## Rb$_{2}$Zn$_{3}$O$_{4}$ (C2/c, No. 15)
r2SCAN results
remark: without LO-TO splitting
maximum zone-center phonon frequency (no LO-TO splitting): 615 cm-1

## SrLaAgS$_{3}$ (Cmcm, No. 63)
r2SCAN+rVV10 results
remark: has imaginary modes; without LO-TO splitting
maximum zone-center phonon frequency (no LO-TO splitting): 280 cm-1